Computed values

interstitial H in amorphous In-Ga-Zn oxide (In:Ga:Zn = 4:1:1), mean over samples by HISS + transition-state theory with r2SCAN prefactors (remark: a learned potential made the glass; the activation energy is too high, to judge by measurements) → log10 of the defect's diffusivity in cm²/s (charge +1, at 100 °C) -21.4, log10 of the defect's diffusivity in cm²/s (charge +1, at 200 °C) -17.2, log10 of the defect's diffusivity in cm²/s (charge +1, at 300 °C) -14.4, log10 of the defect's diffusivity in cm²/s (charge +1, at 400 °C) -12.4
oxygen vacancy in 2:3:1 amorphous In-Ga-Zn oxide (In:Ga:Zn cation ratio), 174-atom sample no. 2 by HSE06 (relaxed in HSE06) + transition-state theory with r2SCAN prefactors (remark: a learned potential made the glass; not checked against measurements; corrected for the glass's own relaxation) → log10 of the defect's diffusivity in cm²/s (charge +2, at 100 °C) -26.5, log10 of the defect's diffusivity in cm²/s (charge +2, at 200 °C) -21.1, log10 of the defect's diffusivity in cm²/s (charge +2, at 300 °C) -17.6, log10 of the defect's diffusivity in cm²/s (charge +2, at 400 °C) -15.2
oxygen vacancy (V_O) in amorphous gallium zinc oxide with Ga:Zn = 1:1, mean over samples by r2SCAN + transition-state theory (remark: a learned potential made the glass; not checked against measurements) → log10 of the defect's diffusivity in cm²/s (charge +2, at 100 °C) -24.0, log10 of the defect's diffusivity in cm²/s (charge +2, at 200 °C) -19.2, log10 of the defect's diffusivity in cm²/s (charge +2, at 300 °C) -16.1, log10 of the defect's diffusivity in cm²/s (charge +2, at 400 °C) -13.9
oxygen vacancy (V_O) in amorphous indium gallium oxide with In:Ga = 1:2, 180-atom sample no. 3 by r2SCAN + transition-state theory (remark: a learned potential made the glass; not checked against measurements) → log10 of the defect's diffusivity in cm²/s (charge +2, at 100 °C) -14.8, log10 of the defect's diffusivity in cm²/s (charge +2, at 200 °C) -11.8, log10 of the defect's diffusivity in cm²/s (charge +2, at 300 °C) -9.9, log10 of the defect's diffusivity in cm²/s (charge +2, at 400 °C) -8.6
a-InGaZnO4 containing one V_O (cooling rate = 270 K/ps), 168-atom sample no. 3 by HSE06 + transition-state theory with r2SCAN prefactors (remark: a learned potential made the glass; not checked against measurements; corrected for the glass's own relaxation) → log10 of the defect's diffusivity in cm²/s (at 100 °C, Fermi level at the conduction band minimum, with trapping at charge 0) -22.5, log10 of the defect's diffusivity in cm²/s (at 200 °C, Fermi level at the conduction band minimum, with trapping at charge 0) -17.8, log10 of the defect's diffusivity in cm²/s (at 300 °C, Fermi level at the conduction band minimum, with trapping at charge 0) -14.8, log10 of the defect's diffusivity in cm²/s (at 400 °C, Fermi level at the conduction band minimum, with trapping at charge 0) -12.6
oxygen vacancy (V_O) in amorphous gallium zinc oxide with Ga:Zn = 2:1, 168-atom sample no. 3 by HSE06 + transition-state theory with r2SCAN prefactors (remark: a learned potential made the glass; not checked against measurements) → log10 of the defect's diffusivity in cm²/s (charge +2, at 100 °C) -25.1, log10 of the defect's diffusivity in cm²/s (charge +2, at 200 °C) -19.8, log10 of the defect's diffusivity in cm²/s (charge +2, at 300 °C) -16.4, log10 of the defect's diffusivity in cm²/s (charge +2, at 400 °C) -14.0
H interstitial in 1:3:2 (In:Ga:Zn) amorphous In-Ga-Zn oxide, mean over samples by DD-PBE0 + transition-state theory with r2SCAN prefactors (remark: a learned potential made the glass; the activation energy is too high, to judge by measurements) → log10 of the defect's diffusivity in cm²/s (at 100 °C, Fermi level at the conduction band minimum, with trapping at charge -1) -23.3, log10 of the defect's diffusivity in cm²/s (at 200 °C, Fermi level at the conduction band minimum, with trapping at charge -1) -18.6, log10 of the defect's diffusivity in cm²/s (at 300 °C, Fermi level at the conduction band minimum, with trapping at charge -1) -15.5, log10 of the defect's diffusivity in cm²/s (at 400 °C, Fermi level at the conduction band minimum, with trapping at charge -1) -13.4
oxygen vacancy in 2:1:2 amorphous In-Ga-Zn oxide (In:Ga:Zn cation ratio), mean over samples by HISS + transition-state theory with r2SCAN prefactors (remark: a learned potential made the glass; not checked against measurements) → log10 of the defect's diffusivity in cm²/s (at 100 °C, Fermi level at the conduction band minimum, with trapping at charge 0) -24.0, log10 of the defect's diffusivity in cm²/s (at 200 °C, Fermi level at the conduction band minimum, with trapping at charge 0) -19.1, log10 of the defect's diffusivity in cm²/s (at 300 °C, Fermi level at the conduction band minimum, with trapping at charge 0) -16.0, log10 of the defect's diffusivity in cm²/s (at 400 °C, Fermi level at the conduction band minimum, with trapping at charge 0) -13.8
an O vacancy in amorphous In-Ga-Zn oxide (In:Ga:Zn = 1:1:4), 156-atom sample no. 2 by r2SCAN + transition-state theory (remark: a learned potential made the glass; not checked against measurements; corrected for the glass's own relaxation) → log10 of the defect's diffusivity in cm²/s (at 400 °C, Fermi level at the conduction band minimum, with trapping at charge 0) -9.3
interstitial H in amorphous In-Zn oxide (In:Zn = 1:5), mean over samples by HISS + transition-state theory with r2SCAN prefactors (remark: a learned potential made the glass; the activation energy is too high, to judge by measurements) → log10 of the defect's diffusivity in cm²/s (at 100 °C, Fermi level at the conduction band minimum, with trapping at charge -1) -17.8, log10 of the defect's diffusivity in cm²/s (at 200 °C, Fermi level at the conduction band minimum, with trapping at charge -1) -14.3, log10 of the defect's diffusivity in cm²/s (at 300 °C, Fermi level at the conduction band minimum, with trapping at charge -1) -12.1, log10 of the defect's diffusivity in cm²/s (at 400 °C, Fermi level at the conduction band minimum, with trapping at charge -1) -10.5
oxygen vacancy (V_O) in amorphous indium zinc oxide with In:Zn = 1:2, 156-atom sample no. 5 by HSE06 (relaxed in HSE06) + transition-state theory with r2SCAN prefactors (remark: a learned potential made the glass; not checked against measurements; the highest saddle's energy is only estimated) → log10 of the defect's diffusivity in cm²/s (charge +2, at 100 °C) -15.5, log10 of the defect's diffusivity in cm²/s (charge +2, at 200 °C) -12.6, log10 of the defect's diffusivity in cm²/s (charge +2, at 300 °C) -10.6, log10 of the defect's diffusivity in cm²/s (charge +2, at 400 °C) -9.3
oxygen vacancy (V_O) in amorphous indium gallium oxide with In:Ga = 2:1, mean over samples by HISS + transition-state theory with r2SCAN prefactors (remark: a learned potential made the glass; not checked against measurements) → log10 of the defect's diffusivity in cm²/s (at 100 °C, Fermi level at the conduction band minimum, with trapping at charge 0) -21.6, log10 of the defect's diffusivity in cm²/s (at 200 °C, Fermi level at the conduction band minimum, with trapping at charge 0) -17.2, log10 of the defect's diffusivity in cm²/s (at 300 °C, Fermi level at the conduction band minimum, with trapping at charge 0) -14.4, log10 of the defect's diffusivity in cm²/s (at 400 °C, Fermi level at the conduction band minimum, with trapping at charge 0) -12.3
oxygen vacancy in 1:2:1 amorphous In-Ga-Zn oxide (In:Ga:Zn cation ratio), 171-atom sample no. 6 by HSE06 (relaxed in HSE06) + transition-state theory with r2SCAN prefactors (remark: a learned potential made the glass; not checked against measurements) → log10 of the defect's diffusivity in cm²/s (charge +2, at 100 °C) -19.1, log10 of the defect's diffusivity in cm²/s (charge +2, at 200 °C) -15.4, log10 of the defect's diffusivity in cm²/s (charge +2, at 300 °C) -12.9, log10 of the defect's diffusivity in cm²/s (charge +2, at 400 °C) -11.2
oxygen vacancy (V_O) in amorphous indium gallium oxide with In:Ga = 1:5, 180-atom sample no. 4 by HSE06 (relaxed in HSE06) + transition-state theory with r2SCAN prefactors (remark: a learned potential made the glass; not checked against measurements; corrected for the glass's own relaxation) → log10 of the defect's diffusivity in cm²/s (charge +2, at 100 °C) -17.3, log10 of the defect's diffusivity in cm²/s (charge +2, at 200 °C) -13.9, log10 of the defect's diffusivity in cm²/s (charge +2, at 300 °C) -11.6, log10 of the defect's diffusivity in cm²/s (charge +2, at 400 °C) -9.9
H interstitial in 4:2:3 (In:Ga:Zn) amorphous In-Ga-Zn oxide, 168-atom sample no. 3 by HSE06 (relaxed in HSE06) + transition-state theory with r2SCAN prefactors (remark: a learned potential made the glass; the activation energy is too high, to judge by measurements; corrected for the glass's own relaxation) → log10 of the defect's diffusivity in cm²/s (charge +1, at 100 °C) -18.5, log10 of the defect's diffusivity in cm²/s (charge +1, at 200 °C) -14.8, log10 of the defect's diffusivity in cm²/s (charge +1, at 300 °C) -12.3, log10 of the defect's diffusivity in cm²/s (charge +1, at 400 °C) -10.6
H interstitial in 5:1:3 (In:Ga:Zn) amorphous In-Ga-Zn oxide, mean over samples by HSE06 + transition-state theory with r2SCAN prefactors (remark: a learned potential made the glass; the activation energy is too high, to judge by measurements) → log10 of the defect's diffusivity in cm²/s (at 100 °C, Fermi level at the conduction band minimum, with trapping at charge -1) -19.8, log10 of the defect's diffusivity in cm²/s (at 200 °C, Fermi level at the conduction band minimum, with trapping at charge -1) -15.8, log10 of the defect's diffusivity in cm²/s (at 300 °C, Fermi level at the conduction band minimum, with trapping at charge -1) -13.3, log10 of the defect's diffusivity in cm²/s (at 400 °C, Fermi level at the conduction band minimum, with trapping at charge -1) -11.5
interstitial H in amorphous In-Zn oxide (In:Zn = 1:1), 162-atom sample no. 6 by HISS + transition-state theory with r2SCAN prefactors (remark: a learned potential made the glass; the activation energy is too high, to judge by measurements; the highest saddle's energy is only estimated) → log10 of the defect's diffusivity in cm²/s (charge +1, at 100 °C) -17.0, log10 of the defect's diffusivity in cm²/s (charge +1, at 200 °C) -13.7, log10 of the defect's diffusivity in cm²/s (charge +1, at 300 °C) -11.6, log10 of the defect's diffusivity in cm²/s (charge +1, at 400 °C) -10.1
H interstitial in 1:1:2 (In:Ga:Zn) amorphous In-Ga-Zn oxide, 162-atom sample no. 6 by HSE06 + transition-state theory with r2SCAN prefactors (remark: a learned potential made the glass; the activation energy is too high, to judge by measurements) → log10 of the defect's diffusivity in cm²/s (charge +1, at 100 °C) -18.2, log10 of the defect's diffusivity in cm²/s (charge +1, at 200 °C) -14.6, log10 of the defect's diffusivity in cm²/s (charge +1, at 300 °C) -12.3, log10 of the defect's diffusivity in cm²/s (charge +1, at 400 °C) -10.7
interstitial hydrogen in amorphous gallium zinc oxide (Ga:Zn = 5:1), 174-atom sample no. 3 by HSE06 + transition-state theory with r2SCAN prefactors (remark: a learned potential made the glass; the activation energy is too high, to judge by measurements) → log10 of the defect's diffusivity in cm²/s (at 100 °C, Fermi level at the conduction band minimum, with trapping at charge -1) -19.9, log10 of the defect's diffusivity in cm²/s (at 200 °C, Fermi level at the conduction band minimum, with trapping at charge -1) -15.8, log10 of the defect's diffusivity in cm²/s (at 300 °C, Fermi level at the conduction band minimum, with trapping at charge -1) -13.2, log10 of the defect's diffusivity in cm²/s (at 400 °C, Fermi level at the conduction band minimum, with trapping at charge -1) -11.4
H interstitial in 2:1:1 (In:Ga:Zn) amorphous In-Ga-Zn oxide, 171-atom sample no. 3 by r2SCAN + transition-state theory (remark: a learned potential made the glass; the activation energy is too high, to judge by measurements) → log10 of the defect's diffusivity in cm²/s (charge +1, at 100 °C) -18.8, log10 of the defect's diffusivity in cm²/s (charge +1, at 200 °C) -15.0, log10 of the defect's diffusivity in cm²/s (charge +1, at 300 °C) -12.5, log10 of the defect's diffusivity in cm²/s (charge +1, at 400 °C) -10.8
an O vacancy in amorphous In-Ga-Zn oxide (In:Ga:Zn = 2:1:3), 162-atom sample no. 4 by HSE06 (relaxed in HSE06) + transition-state theory with r2SCAN prefactors (remark: a learned potential made the glass; not checked against measurements; corrected for the glass's own relaxation) → log10 of the defect's diffusivity in cm²/s (charge +2, at 100 °C) -22.3, log10 of the defect's diffusivity in cm²/s (charge +2, at 200 °C) -17.7, log10 of the defect's diffusivity in cm²/s (charge +2, at 300 °C) -14.8, log10 of the defect's diffusivity in cm²/s (charge +2, at 400 °C) -12.7
oxygen vacancy in 1:3:6 amorphous In-Ga-Zn oxide (In:Ga:Zn cation ratio), 154-atom sample no. 2 by r2SCAN + transition-state theory (remark: a learned potential made the glass; not checked against measurements; corrected for the glass's own relaxation) → log10 of the defect's diffusivity in cm²/s (at 100 °C, Fermi level at the conduction band minimum, with trapping at charge 0) -23.8, log10 of the defect's diffusivity in cm²/s (at 200 °C, Fermi level at the conduction band minimum, with trapping at charge 0) -18.9, log10 of the defect's diffusivity in cm²/s (at 300 °C, Fermi level at the conduction band minimum, with trapping at charge 0) -15.8, log10 of the defect's diffusivity in cm²/s (at 400 °C, Fermi level at the conduction band minimum, with trapping at charge 0) -13.6
H at an interstitial site in a-Ga2O3, 180-atom sample no. 7 by HSE06 + transition-state theory with r2SCAN prefactors (remark: a learned potential made the glass; the activation energy is too high, to judge by measurements) → log10 of the defect's diffusivity in cm²/s (at 100 °C, Fermi level at the conduction band minimum, with trapping at charge -1) -21.5, log10 of the defect's diffusivity in cm²/s (at 200 °C, Fermi level at the conduction band minimum, with trapping at charge -1) -17.3, log10 of the defect's diffusivity in cm²/s (at 300 °C, Fermi level at the conduction band minimum, with trapping at charge -1) -14.4, log10 of the defect's diffusivity in cm²/s (at 400 °C, Fermi level at the conduction band minimum, with trapping at charge -1) -12.4
H at an interstitial site in a-In2O3, 180-atom sample no. 3 by DD-PBE0 + transition-state theory with r2SCAN prefactors (remark: a learned potential made the glass; the activation energy is too high, to judge by measurements) → log10 of the defect's diffusivity in cm²/s (charge +1, at 100 °C) -18.6, log10 of the defect's diffusivity in cm²/s (charge +1, at 200 °C) -15.0, log10 of the defect's diffusivity in cm²/s (charge +1, at 300 °C) -12.7, log10 of the defect's diffusivity in cm²/s (charge +1, at 400 °C) -11.0